HSE gives Cr1 W2 (I4/mmm) a N(E) within ~0.2 eV of EF of 0.365 states/eV per atom and an avg. Fermi velocity vF of 7.394 10⁵ m/s.
WC predicts that the (001) surface of Ti5Mo (P-1) (19.8 Å film) has a N(E) within ~0.2 eV of EF of 1.454 states/eV per atom.
LDA (VWN) predicts that In1 Nb1 Zr2(110) surface (P4/mmm) (12.4-Å-thick slab) has a N(E) within ~0.2 eV of EF of 1.216 states/eV per atom.
AM05 gives the (001) surface of Ag4Zn (C2/m) (9.0 Å film) (remark: doubtful) a N(E) within ~0.2 eV of EF of 0.280 states/eV per atom.
GGA-PBEsol gives the (110) surface of Pd2AuSn4 (C2/m) (7.5 Å film) (remark: doubtful) a N(E) within ~0.2 eV of EF of 0.495 states/eV per atom.
GGA-PBEsol predicts that Ge2 In4 Sr3 (C2/m) has a N(E) within ~0.2 eV of EF of 0.241 states/eV per atom.
r2SCAN+SOC gives In3 La3 Rh1 Sn2(10-10) surface (P-62m) (13.3-Å-thick slab) a N(E) within ~0.2 eV of EF of 0.505 states/eV per atom.
r2SCAN+SOC predicts that Ge1 Ru1 Si1(001) surface (P4/nmm) (21.5-Å-thick slab) has a N(E) within ~0.2 eV of EF of 0.324 states/eV per atom.
GGA-PBEsol gives the (100) surface of ErCu2Si2 (I4/mmm) (5.9 Å film) (remark: doubtful) a N(E) within ~0.2 eV of EF of 1.691 states/eV per atom.
GGA-PBEsol predicts that a film, in (001) orientation, of As2 Zr3 (roughly 10 Å in thickness, outermost Zr sites occupied by Hf) has a N(E) within ~0.2 eV of EF of 0.771 states/eV per atom.
r²SCAN gives Au1 Ba1 Ni1 P1 (P4/nmm) a N(E) within ~0.2 eV of EF of 0.636 states/eV per atom.
r²SCAN predicts that C1 Hf2 Mg1(11-20) surface (R3m) (8.1-Å-thick slab) has a N(E) within ~0.2 eV of EF of 0.636 states/eV per atom.
AM05 gives O3 V1 Zn1(001) surface (Pnma) (10.1-Å-thick slab) a N(E) within ~0.2 eV of EF of 0.344 states/eV per atom, a near-EF spin polarization of 97.74 % and a largest on-site spin moment of 1.333 μ_B.
HSE gives the (101) surface of LaRhAsF (P4/nmm) (10.9 Å film) (remark: doubtful: the average over energy may be far from the value at the Fermi level itself, and can even change the other way) a N(E) within ~0.2 eV of EF of 0.195 states/eV per atom.
GGA-PBEsol gives Al1 Ir1 Mg1 Rh1(110) surface (F-43m) (8.5-Å-thick slab) (remark: doubtful) a N(E) within ~0.2 eV of EF of 0.613 states/eV per atom.
vdW-DF-cx predicts that Pt1 Rh5(110) surface (P4/mmm) (3.8-Å-thick slab) has a N(E) within ~0.2 eV of EF of 2.247 states/eV per atom.
HSE predicts that Ga2 Si2 Sr1(11-20) surface (P-3m1) (6.3-Å-thick slab) has a N(E) within ~0.2 eV of EF of 0.145 states/eV per atom.
r2SCAN+SOC gives C4 Nb2 Ti3 (C2/m) a N(E) within ~0.2 eV of EF of 0.332 states/eV per atom.
mBEEF gives L10 TaIr(110) surface (8.1-Å-thick slab) a N(E) within ~0.2 eV of EF of 0.898 states/eV per atom.
r2SCAN+rVV10 gives the (100) surface of Mn2ZrGe2 (I4/mmm) (3.8 Å film) a N(E) within ~0.2 eV of EF of 0.443 states/eV per atom, a near-EF spin polarization of 19.93 % and a largest on-site spin moment of 4.069 μ_B.
HSEsol predicts that In4 Mg4 Sn1 (I4/mmm) has a N(E) within ~0.2 eV of EF of 0.387 states/eV per atom.
HSE predicts that Ag1 Mg3 Sr4(110) surface (P4/mmm) (11.4-Å-thick slab) (remark: doubtful) has a N(E) within ~0.2 eV of EF of 0.810 states/eV per atom.
r²SCAN gives a film, in (11-20) orientation, of Au1 Ba1 Sn1 (approximately 12 Å thick) a N(E) within ~0.2 eV of EF of 0.549 states/eV per atom.
vdW-DF-C09 gives Pt5 Sc1 Zn4 (P4/mmm) a N(E) within ~0.2 eV of EF of 0.322 states/eV per atom.